Compound & Space group & Theory & Result \\
\hline
ScRh2B2 & I4/mmm & r²SCAN & interband ε$_{2}$ at 3 eV 12; interband ε$_{2}$ at 5 eV 10 \\
Zr2TiAuN & P4/mmm & r²SCAN & interband ε$_{2}$ at 0.5 eV 24; interband ε$_{2}$ at 0.75 eV 29; interband ε$_{2}$ at 1 eV 27; interband ε$_{2}$ at 1.25 eV 26; interband ε$_{2}$ at 1.5 eV 29; interband ε$_{2}$ at 2 eV 21 \\
HfNbFe2 & P4/mmm & r²SCAN & interband ε$_{2}$ at 3 eV 20; interband ε$_{2}$ at 5 eV 12 \\
Sc$_{2}$Pd$_{3}$Sn$_{2}$ & R3m, no. 160 & r²SCAN & interband ε$_{2}$ at 0.5 eV 44; interband ε$_{2}$ at 0.75 eV 27; interband ε$_{2}$ at 1 eV 13; interband ε$_{2}$ at 1.25 eV 13; interband ε$_{2}$ at 1.5 eV 12; interband ε$_{2}$ at 2 eV 19 \\
Sm3TiSb5 & P63/mcm & r2SCAN+rVV10 & interband ε$_{2}$ at 3 eV 16; interband ε$_{2}$ at 5 eV 11 \\
Ca$_{4}$YSe$_{5}$ & I4/m, no. 87 & r2SCAN+rVV10 & interband ε$_{2}$ at 0.5 eV 0.54; interband ε$_{2}$ at 0.75 eV 2.5; interband ε$_{2}$ at 1 eV 1.2; interband ε$_{2}$ at 1.25 eV 0.70; interband ε$_{2}$ at 1.5 eV 0.46; interband ε$_{2}$ at 2 eV 0.19 \\
Ag4In & Fdd2 & r²SCAN & interband ε$_{2}$ at 0.5 eV 75; interband ε$_{2}$ at 0.75 eV 55; interband ε$_{2}$ at 1 eV 53; interband ε$_{2}$ at 1.25 eV 29; interband ε$_{2}$ at 1.5 eV 19; interband ε$_{2}$ at 2 eV 17 \\
Sr$_{2}$ZnAs & Amm2, no. 38 & r2SCAN+rVV10 & interband ε$_{2}$ at 3 eV 8.3; interband ε$_{2}$ at 5 eV 5.7 \\
La$_{2}$Ru$_{2}$Ga$_{2}$B & C2/m, no. 12 & r²SCAN & interband ε$_{2}$ at 3 eV 14; interband ε$_{2}$ at 5 eV 7.5 \\
AcIrSbO & P4/nmm & r²SCAN & interband ε$_{2}$ at 0.5 eV 2.7; interband ε$_{2}$ at 0.75 eV 4.1; interband ε$_{2}$ at 1 eV 5.3; interband ε$_{2}$ at 1.25 eV 10; interband ε$_{2}$ at 1.5 eV 6.8; interband ε$_{2}$ at 2 eV 10 \\
Nb2V3Ni & P63/mmc & r²SCAN & interband ε$_{2}$ at 0.5 eV 92; interband ε$_{2}$ at 0.75 eV 71; interband ε$_{2}$ at 1 eV 57; interband ε$_{2}$ at 1.25 eV 38; interband ε$_{2}$ at 1.5 eV 37; interband ε$_{2}$ at 2 eV 30 \\
Ta$_{2}$V$_{3}$Ir & P6$_{3}$/mmc, no. 194 & r²SCAN & interband ε$_{2}$ at 0.5 eV 73; interband ε$_{2}$ at 0.75 eV 49; interband ε$_{2}$ at 1 eV 45; interband ε$_{2}$ at 1.25 eV 35; interband ε$_{2}$ at 1.5 eV 35; interband ε$_{2}$ at 2 eV 35 \\
Zr6Zn5Al & Immm & r²SCAN & interband ε$_{2}$ at 3 eV 16; interband ε$_{2}$ at 5 eV 6.8 \\
Y$_{6}$AgAu$_{5}$ & Cmmm, no. 65 & r²SCAN & interband ε$_{2}$ at 3 eV 6.4; interband ε$_{2}$ at 5 eV 6.8 \\
Y3GeO2 & Immm & r²SCAN & interband ε$_{2}$ at 0.5 eV 27; interband ε$_{2}$ at 0.75 eV 15; interband ε$_{2}$ at 1 eV 9.3; interband ε$_{2}$ at 1.25 eV 8.8; interband ε$_{2}$ at 1.5 eV 7.6; interband ε$_{2}$ at 2 eV 5.6 \\
stannite-type Cu$_{2}$CdSnSe$_{4}$ & - & r²SCAN & interband ε$_{2}$ at 3 eV 4.6; interband ε$_{2}$ at 5 eV 6.3 \\
Sn$_{5}$AsP$_{4}$ & Immm, no. 71 & r²SCAN & interband ε$_{2}$ at 0.5 eV 3.5; interband ε$_{2}$ at 0.75 eV 1.4; interband ε$_{2}$ at 1 eV 0.99; interband ε$_{2}$ at 1.25 eV 1.1; interband ε$_{2}$ at 1.5 eV 3.6; interband ε$_{2}$ at 2 eV 43 \\
TiGeAs & P4/nmm, no. 129 & r²SCAN & interband ε$_{2}$ at 3 eV 28; interband ε$_{2}$ at 5 eV 13 \\
Ti11Sb5 & I422 & r²SCAN & interband ε$_{2}$ at 3 eV 13; interband ε$_{2}$ at 5 eV 8.5 \\
NiPdAgIn & F$\bar{4}$3m, no. 216 & r²SCAN & interband ε$_{2}$ at 0.5 eV 26; interband ε$_{2}$ at 0.75 eV 10; interband ε$_{2}$ at 1 eV 14; interband ε$_{2}$ at 1.25 eV 14; interband ε$_{2}$ at 1.5 eV 13; interband ε$_{2}$ at 2 eV 16 \\
Ca2Pd3InGe4 & P-4m2 & r²SCAN & interband ε$_{2}$ at 3 eV 11; interband ε$_{2}$ at 5 eV 7.0 \\
LaAuAs & P6$_{3}$/mmc, no. 194 & r²SCAN & interband ε$_{2}$ at 0.5 eV 17; interband ε$_{2}$ at 0.75 eV 14; interband ε$_{2}$ at 1 eV 16; interband ε$_{2}$ at 1.25 eV 20; interband ε$_{2}$ at 1.5 eV 24; interband ε$_{2}$ at 2 eV 13 \\
LaCu2In2 & I4/mmm & r²SCAN & interband ε$_{2}$ at 0.5 eV 39; interband ε$_{2}$ at 0.75 eV 40; interband ε$_{2}$ at 1 eV 31; interband ε$_{2}$ at 1.25 eV 19; interband ε$_{2}$ at 1.5 eV 13; interband ε$_{2}$ at 2 eV 14 \\
TaCoNiZn & F$\bar{4}$3m, no. 216 & r²SCAN & interband ε$_{2}$ at 0.5 eV 11; interband ε$_{2}$ at 0.75 eV 17; interband ε$_{2}$ at 1 eV 18; interband ε$_{2}$ at 1.25 eV 19; interband ε$_{2}$ at 1.5 eV 23; interband ε$_{2}$ at 2 eV 32 \\